Computed values

formula  space group  system  functional  remark  result
NaBaIrH6  F-43m  Ru substituting for Ir, 1 in 4  LAK  -  total spin magnetic moment of the cell 1 Bohr magnetons; largest on-site spin moment 1.005 Bohr magnetons
Ba5 Bi2 O2  P4/mmm  Sn on the Bi site (Sn_Bi) (12-fold site), 1/8 substitution  DD-r2SCANH  -  total spin magnetic moment of the cell 1 Bohr magnetons; largest on-site spin moment 0.430 Bohr magnetons
Al1 N3 Sc1 Y1  P3m1  Zn on the Al site (Zn_Al) (site 1 of 2), 1/8 substitution  MS0  doubtful  total spin magnetic moment of the cell 0.936 Bohr magnetons
Be4 Cd1 Te8 Zn3  P3m1  neutral Be vacancy (V_Be) (site 2 of 4), 48-atom supercell  DFT-PBEsol  doubtful  total spin magnetic moment of the cell 0.272 Bohr magnetons; largest on-site spin moment 0.029 Bohr magnetons
O8 Ti1 Zr3  P-43m  Nb on the Ti site (Nb_Ti), 1/4 substitution  r2SCAN+D3(BJ)  -  total spin magnetic moment of the cell 1 Bohr magnetons
S2 Sn1  I-42d  Al on the Sn site (Al_Sn), 1/10 substitution  DFT-PBEsol  -  total spin magnetic moment of the cell 0.916 Bohr magnetons; largest on-site spin moment 0.069 Bohr magnetons
Al1 H1 O5 S1  C2/c  Pb on the Al site (Pb_Al), 1/4 substitution  DFT-PBEsol  -  total spin magnetic moment of the cell 1 Bohr magnetons; largest on-site spin moment 0.196 Bohr magnetons
CrAuSe4  P2/m  Nb substituting for Cr, 1 in 4  r2SCAN+rVV10  -  total spin magnetic moment of the cell 1 Bohr magnetons; largest on-site spin moment 3.011 Bohr magnetons
orthorhombic ZnSiN2  Pna21  Mn substituting for Si, 1 in 8  DFT-r2SCAN  -  total spin magnetic moment of the cell 3 Bohr magnetons; largest on-site spin moment 2.522 Bohr magnetons
Ca5 S6 Sr1  C2/m  Bi on the S site (Bi_S) (site 1 of 2), 1/18 substitution  SCAN+rVV10  -  total spin magnetic moment of the cell 1 Bohr magnetons
ScNbPt2Sn2  Pmn21  neutral Sc interstitial, 24-atom cell  DFT (LDA)  doubtful: the moment doesn't fit the electron count, so bands are partly filled on this k-mesh  total spin magnetic moment of the cell 1.57 Bohr magnetons; largest on-site spin moment 0.705 Bohr magnetons
O2 Si1  C2  Sb on the Si site (Sb_Si) (site 4 of 4), dopant: Sb, 25%  WC  -  total spin magnetic moment of the cell 1 Bohr magnetons; largest on-site spin moment 0.206 Bohr magnetons
Ag1 Al1 O2  P6_3/mmc  Pd on the Al site (Pd_Al), 1/8 substitution  DFT-PBEsol  doubtful  total spin magnetic moment of the cell 0.125 Bohr magnetons; largest on-site spin moment 0.067 Bohr magnetons
BeZn3S2Se2  Cmm2  neutral Zn vacancy (site 2 of 2), 32-atom cell  vdW-DF2  doubtful: the moment doesn't fit the electron count, so bands are partly filled on this k-mesh  total spin magnetic moment of the cell 0.796 Bohr magnetons; largest on-site spin moment 0.117 Bohr magnetons
Al2 Ga1 In1 N4  Pm  neutral Al vacancy (V_Al) (site 3 of 4), 32-atom supercell  DFT-PBEsol  doubtful: the cell, or its vacuum, may be too small for this result  total spin magnetic moment of the cell 1 Bohr magnetons; largest on-site spin moment 0.427 Bohr magnetons
cubic BaZrO3  Pm-3m  Bi on the Ba site (Bi_Ba), 1/8 substitution  rev-vdW-DF2  doubtful  total spin magnetic moment of the cell 0.179 Bohr magnetons; largest on-site spin moment 0.039 Bohr magnetons
gamma′-TaCo3  -  Cr on the Co site (Cr_Co), 1/24 substitution  DFT-r2SCAN  doubtful  total spin magnetic moment of the cell 17.59 Bohr magnetons
rutile SnO2  P4_2/mnm  Na on the Sn site (Na_Sn), dopant: Na, 12.5%  Hartree-Fock  -  total spin magnetic moment of the cell 3 Bohr magnetons; largest on-site spin moment 0.578 Bohr magnetons
open-framework Si (Si24)  -  Mo substitutional (Mo_Si) (site 3 of 3), 1/36 substitution  DFT-r2SCAN  -  total spin magnetic moment of the cell 2 Bohr magnetons; largest on-site spin moment 1.415 Bohr magnetons
F4 O2 Os1 Rb2  C2/m  neutral Os vacancy (V_Os), 36-atom supercell  SOGGA  doubtful: the moment doesn't fit the electron count, so bands are partly filled on this k-mesh  total spin magnetic moment of the cell 0.998 Bohr magnetons; largest on-site spin moment 0.392 Bohr magnetons
kyanite (Al2SiO5)  -  Zn on the Al site (Zn_Al) (site 2 of 4), 1/8 substitution  DFT-r2SCAN  -  total spin magnetic moment of the cell 1 Bohr magnetons; largest on-site spin moment 0.323 Bohr magnetons
AlBr4  P-1  neutral Li interstitial, 30-atom cell  mBEEF  -  total spin magnetic moment of the cell 1 Bohr magnetons; largest on-site spin moment 0.386 Bohr magnetons
scheelite-type LuVO4  I4_1/a  Er on the vanadium site (Er_V), 1/8 substitution  DFT-PBEsol  -  total spin magnetic moment of the cell 5 Bohr magnetons; largest on-site spin moment 3.098 Bohr magnetons
Cu1 Se1 Sr1 Te2 Y1  Cmcm  Ni on the Cu site (Ni_Cu), 1/6 substitution  DFT-r2SCAN  -  total spin magnetic moment of the cell 1 Bohr magnetons; largest on-site spin moment 0.892 Bohr magnetons